{"compound": "InGaSSe", "space_group": "P3m1, trigonal", "system": "two-dimensional structure, 2-layer-thick film", "method": "HSE06+BSE", "binding energy E_bind of the lowest momentum-direct exciton [eV]": 0.378, "energy of the first bright exciton [eV]": 1.732}
{"compound": "Na4H8InBO8Cl2", "space_group": "P-4m2", "method": "G0W0+BSE", "binding energy E_bind of the lowest momentum-direct exciton [eV]": 1.265, "energy of the first bright exciton [eV]": 5.862, "n at 589 nm including e–h interaction": 1.580}
{"compound": "Te2O3F2", "space_group": "P-1, triclinic", "method": "HSE06+BSE", "binding energy E_bind of the lowest momentum-direct exciton [eV]": 0.847, "energy of the first bright exciton [eV]": 4.066, "n at 589 nm including e–h interaction": 2.127}
{"compound": "mercury(II) fluoride (HgF2)", "space_group": "Fm-3m, cubic", "system": "(110) slab, d_slab = 3.9 Å", "method": "HSE06+BSE", "binding energy E_bind of the lowest momentum-direct exciton [eV]": 2.047, "energy of the first bright exciton [eV]": 2.013}
{"compound": "magnesium acetylide (MgC2)", "space_group": "C2/m, monoclinic", "method": "HSE06+BSE", "binding energy E_bind of the lowest momentum-direct exciton [eV]": 0.671, "n at 589 nm including e–h interaction": 2.182}
{"compound": "LiAlSiGeO6", "space_group": "P2, monoclinic", "method": "G0W0+BSE", "binding energy E_bind of the lowest momentum-direct exciton [eV]": 1.301, "energy of the first bright exciton [eV]": 6.248, "n at 589 nm including e–h interaction": 1.568}
{"compound": "LaAlTaNbO8", "space_group": "P2, monoclinic", "method": "HSE06+BSE", "remark": "doubtful", "binding energy E_bind of the lowest momentum-direct exciton [eV]": 0.882, "energy of the first bright exciton [eV]": 4.486, "n at 589 nm including e–h interaction": 2.228}
{"compound": "HfSn2S3Se3", "space_group": "R3, rhombohedral", "system": "two-dimensional structure, 1 layer thick", "method": "HSE06+BSE", "binding energy E_bind of the lowest momentum-direct exciton [eV]": 0.600, "energy of the first bright exciton [eV]": 1.114}
{"compound": "Cu4ZrS4(001) surface", "space_group": "I-42m, tetragonal", "system": "d_slab = 5.3 Å", "method": "HSE06+BSE", "binding energy E_bind of the lowest momentum-direct exciton [eV]": 1.019, "energy of the first bright exciton [eV]": 2.420}
{"compound": "α-BaHfP2O8", "method": "HSE06+BSE", "binding energy E_bind of the lowest momentum-direct exciton [eV]": 1.312, "energy of the first bright exciton [eV]": 5.725, "n at 589 nm including e–h interaction": 1.772}
{"compound": "Tl2SeSO4F2", "space_group": "Pm", "method": "HSE06+BSE", "binding energy E_bind of the lowest momentum-direct exciton [eV]": 1.435, "energy of the first bright exciton [eV]": 3.037, "n at 589 nm including e–h interaction": 1.951}
{"compound": "Cs2Br2ClF3", "space_group": "P3m1", "method": "HSE06+BSE", "binding energy E_bind of the lowest momentum-direct exciton [eV]": 3.459}